{"compound": "ZnTiO3 (zinc titanium oxide)", "space_group": "P-1", "method": "HISS", "cell volume per atom [Å³/atom]": 14.1}
{"compound": "Mg-Y-Ir compound Mg2YIr2", "space_group": "I4/mmm", "method": "PBEsol", "cell volume per atom [Å³/atom]": 19.2}
{"compound": "Hf-Zr-Co-Zn compound HfZrCo2Zn", "space_group": "Imm2", "method": "HSE12s", "cell volume per atom [Å³/atom]": 15.3}
{"compound": "ZnBeSi2Sb4", "space_group": "I-4", "method": "optB88-vdW", "cell volume per atom [Å³/atom]": 26.7}